Simulation summary

1. hydroxylated monoclinic HfO2(-111), with 2.3 terminal OH and 2.3 bridging OH per nm², reaction O-H* + Hf(NEtMe)4 → O-Hf(NEtMe)3* + HNEtMe (first ligand exchange), 1.31 nm² cell: r2SCAN+rVV10 (remark: this method missed its lab check on barriers; a lower path may exist) energy barrier measured from the adsorbed state 0.18 eV, energy of the transition state above the separated reactants -2.46 eV, reverse activation energy from the adsorbed products 0.78 eV
2. Si0.5Ge0.5(100)-(2×1), with one H on each dimer atom, reaction Si-H* + BuSH → Si-SBu* + H2 (BuSH = butanethiol), 1.22 nm² cell, gas at 10 Pa: transition-state theory on r2SCAN+rVV10 (remark: not checked against measurements; one random arrangement of the alloy) log10(A_des / s⁻¹) for the gaseous product at 250 °C 12.0, log10 of the first-order rate constant for desorption of the gaseous product in s⁻¹ at 250 °C 12.4
3. NiSi (space group Pnma), freestanding (010) thin film (t = 1.84 nm), 11 atomic layers thick, top surface covered by an ordered fluorine overlayer at 3.5 atoms nm⁻²: PBEsol on rescaled r2SCAN geometries (remark: this method missed its lab check on elements' work functions) work function Φ averaged over both faces 5.09 eV
4. perovskite phase of BaTiO₃, coherent (001) epilayer on SrRuO₃ substrate, SG P4mm: r2SCAN+rVV10 (remark: not checked against measurements) O weight at the valence band maximum (VBM) 0.99, normalised weight w_Ti at the conduction band edge 0.97
5. tetragonal (P42/nmc) HfO2 with Y on 12.5% of the cation sites, Si on 6.25% of the cation sites and compensating vacancies on 3.12% of the O sites, stress-free, one quasi-random Hf26Y4Si2O62 cell: r2SCAN+rVV10 (remark: the tetragonal cell is distorted, and is tetragonal only on average; the cell is held, and may deform if free) effective polar-mode frequency 227 cm^-1
6. bare Rh(111), surface Rh atom (bonded to 9 Rh, and to Cl and Al of the adsorbate; 0.1 Å above the adsorbate-free surface's top heavy atom; one of 2 alike) beside reacted AlCl3 (split into AlCl2 (on Rh) and Cl (on Rh)), coverage 1.01 per nm²: r2SCAN on r2SCAN+rVV10 geometries (remark: other products may be lower) Rh Bader charge (ground state) -0.26 e, Bader charge on Rh in the core-hole state, including the charge of the hole -0.30 e, max–min spread in initial-state Rh 3d5/2 chemical shifts among like atoms 0.17 eV
7. Mg-doped wurtzite ZnO with Mg on 66.7% of cation sites, (0001) film, -1% biaxial strain, Mg₃₂Zn₁₆O₄₈ SQS cell, homogeneous polarization switching via the h-BN-like structure: HSE06 on r2SCAN+rVV10 geometries (remark: not checked against measurements) barrier height for polarization switching 232.7 meV per formula unit
8. a-Si₃N₄ with 4.3 NH₂/nm² and 4.3 NH/nm², reaction [C5HF6O2]* + MoO2Cl2 → Cl* + [C5HF6O2]MoO2Cl at a full inhibitor layer of hexafluoroacetylacetone (enol) (bound by Hhfac + NH2* → C5HO2F6* + NH3; 1.7 per nm²), less one molecule per cell,, 1.16 nm² surface unit cell: HSE06-D3(BJ)//r2SCAN+rVV10 (remark: not checked against measurements; its edge-sharing tetrahedra may be unusually reactive; one patch of a glass that a learned potential made; the slab has a lower form) saddle-point energy relative to the isolated reactants 1.30 eV, reaction barrier from the adsorbed state 2.68 eV, ΔE_rxn (separated reactants → adsorbed products) -0.35 eV, ΔE, separated reactants → separated products 0.46 eV